MoSi₂ (I4/mmm, #139), C11b-type structure, uniaxially strained normal to (110), without Poisson contraction | r²SCAN | Mo-Si bond length (most elongated bond of this type) under a tensile strain of 0%: 2.605 Å | Mo-Si bond length (most elongated bond of this type) under a tensile strain of 1.2%: 2.628 Å | Mo-Si bond length (most elongated bond of this type) under a tensile strain of 3%: 2.662 Å | Mo-Si bond length (most elongated bond of this type) under a tensile strain of 6%: 2.722 Å | Mo-Si bond length (most elongated bond of this type) under a tensile strain of 9%: 2.781 Å